According to hybrid DFT (HSE06), RbKBaSnI6 (R3, rhombohedral) has a vt (polycrystal) of 1.062 km s⁻¹ and a Debye temperature from elastic constants of 96.14 K.
According to DFT-PBEsol, Hf2Cu3Ga (R-3m, rhombohedral) has a vt (polycrystal) of 2.429 km s⁻¹ and a Debye temperature from elastic constants of 328.9 K.
According to BEEF-vdW, YAg (Cmcm, orthorhombic) has a vt (polycrystal) of 1.532 km s⁻¹ and a Debye temperature from elastic constants of 175.7 K.
At the DFT-PBEsol level, calcium tellurate (P2/c, monoclinic) shows a vt (polycrystal) of 3.147 km s⁻¹ and a Debye temperature from elastic constants of 443.4 K.